Calculated properties

compound & space group & case & theory & remark & result \\
\hline
monoclinic InVO4 & C2/m & Cd substituting for In (site 1 of 2), 1 in 4 & RS-DDH & - & calculated gap between filled and empty levels 3.005 eV; net spin moment of the cell 1 μB; largest spin moment on one atom 0.398 μB \\
HgFeC4N4S4 & I-4 & - & HSE06 & - & calculated gap between filled and empty levels 2.401 eV; largest spin moment on one atom 3.604 μB \\
Ga5P2AsSb2 & C2 & neutral Ga-on-Sb antisite (site 2 of 2), 30-atom cell & LDA & - & calculated gap between filled and empty levels 0.000 eV \\
Li-Nb-Fe-Sn compound LiNbFeSn & F-43m & Co_Fe center, sublattice concentration 1/8 & r2SCAN & doubtful & calculated gap between filled and empty levels 0.000 eV \\